Simulation summary

Q: What does hybrid DFT (HSE06) give for a (110) film of SrCaAg2 (about 11 Å thick, with Mg for the outermost Ca)?
A: The computed band gap is 0.00 eV.

Task: estimate the DFT (LDA) result for marcasite-type RuP<sub>2</sub> in Pnnm.
Answer: computed band gap 0.51 eV
When RuP2 (Pnnm) is measured, the optical gap is 0.8 eV (single crystal, 298 K, contains 0.85 wt% Sn from flux, optical absorption edge).

Task: estimate the HISS result for the (100) surface of TiCoAl in I4mm (8.5 Å film).
Answer: computed band gap 0.00 eV

Task: estimate the HSEsol result for the (11-20) surface of Sc<sub>2</sub>C in P-3m1 (11.5 Å thick).
Answer: computed band gap 0.00 eV

Task: estimate the DFT (PBEsol) result for Ni<sub>4</sub>Au<sub>3</sub>In<sub>2</sub> in C2/m.
Answer: computed band gap 0.00 eV

Task: estimate the WC result for the (010) surface of BaAg<sub>5</sub>Ga<sub>2</sub> in Immm (7.5 Å thick).
Answer: computed band gap 0.00 eV

Task: estimate the hybrid DFT (HSE06) result for the (010) surface of Ca<sub>2</sub>Ni in Pnma (5.9 Å thick).
Answer: computed band gap 0.00 eV

Task: estimate the vdW-DF2 result for CrPt4 in I4/m.
Answer: computed band gap 0.00 eV

Q: What does hybrid DFT (HSE06) give for the (001) surface of KSmF<sub>4</sub> in Pnma (15.3 Å thick)?
A: The computed band gap is 5.53 eV.

Task: estimate the hybrid DFT (HSE06) result for the (010) surface of Ta<sub>5</sub>Mo<sub>3</sub> in C2/m (6.4 Å thick).
Answer: computed band gap 0.00 eV

Task: estimate the DFT (r2SCAN) result for Ni3Cu2Al in C2/m.
Answer: computed band gap 0.00 eV

Task: estimate the DFT (r2SCAN) result for the (100) surface of V6Mo in C2/m (17.8 Å film).
Answer: computed band gap 0.00 eV

Task: estimate the hybrid DFT (HSE06) result for the (010) surface of CdZn3S3Te in Cm (4.0 Å film).
Answer: computed band gap 3.74 eV

Q: What does hybrid DFT (HSE06) give for K<sub>2</sub>Pd<sub>2</sub>CoS<sub>4</sub> in Fmmm?
A: The computed band gap is 1.60 eV.

Q: What does M06-SX give for Cd<sub>3</sub>Se<sub>2</sub>Te in I-4m2?
A: The computed band gap is 1.38 eV.

Task: estimate the hybrid DFT (HSE06) result for BaMg<sub>6</sub>Ag<sub>2</sub>Au<sub>2</sub> in Amm2.
Answer: computed band gap 0.00 eV